Simulation summary

formula	symmetry	case	method	result	expt.
Ba2GaVO6	Fm-3m	keeping the Ba2GaTaO6 lattice	HSE06 hybrid DFT	calculated energy band gap 2.70 eV	-
Zn2SeTe	P3m1	-	HSE06 hybrid DFT	formation enthalpy -0.71 eV atom⁻¹	-
GeTe2 (germanium ditelluride)	P41212	-	PBEsol0	calculated energy band gap 1.64 eV	GeTe2 (phase not stated): optical gap = 0.82 eV (film, annealed at 100 °C, partly crystallised, Tauc plot)
Fr2RbBiH2F4	I4/mmm	-	HSE12	atomic volume 24.3 Å^3/atom	-